First-principles data

W (wolfram) in Im-3m, ordered alloy with Re on 1 of 16 W sites, neutral W15Re cell of symmetry Pm-3m | r2SCAN | mean lattice parameter ⟨a⟩ (host-cell basis) 3.162 Å
InP in F-43m, ordered alloy with Al on 1 of 8 In sites, neutral In7AlP8 cell of symmetry F-43m | RPBE | mean lattice parameter ⟨a⟩ (host-cell basis) 5.954 Å
Mo in Im-3m, ordered alloy with Ag on 1 of 16 Mo sites, neutral Mo15Ag cell of symmetry Pm-3m | RPBE | mean lattice parameter ⟨a⟩ (host-cell basis) 3.184 Å
Cu in Fm-3m, ordered alloy with W on 1 of 16 Cu sites, neutral Cu15W cell of symmetry Im-3m | PBEsol | mean lattice parameter ⟨a⟩ (host-cell basis) 3.600 Å